Calculated properties

## wurtzite GaN (space group P63mc), Li on Ga's site next to interstitial H, charge +1, spin 1, about Cs symmetry, nucleus: Ga with 4 N at 1.93 to 1.95 Å, 1.95 Å from the atom with the most spin, mean of 2 alike, the higher in isotropic coupling's size of 2 such
PBEsol on HSE06 geometries results
remark: the isotropic part lacks core polarization
isotropic ⁶⁹Ga hyperfine coupling a: -36.0 MHz
axial ⁶⁹Ga hyperfine coupling b (A∥ = a + 2b): 1.14 MHz